Calculated properties

HSE06@PBE predicts that InGaSe2 (P-6m2) (+1.6% biaxial strain in the (0001) plane) has a computed VBM–CBM gap of 0.91 eV.